Computed values

Task: estimate the DFT-LDA result for BaPbHf₂O₆ [No. 123] (+2.25% shear, axes [110] and [001]).
Answer: mean electron mass 0.85 m_e

Task: estimate the r2SCAN meta-GGA result for CdHgZn₂S₄ [No. 8].
Answer: mean electron mass 0.15 m_e

Task: estimate the DFT (PBE) result for ScBiFe₂O₆ [No. 146] (remark: doubtful).
Answer: mean electron mass 4.20 m_e

Task: estimate the DFT (PBEsol) result for SnWO₅ [No. 6] (uniaxial strain ∥ [001]: +1.2%) (remark: doubtful: the gap is so narrow that the bands may be inverted).
Answer: mean electron mass 0.44 m_e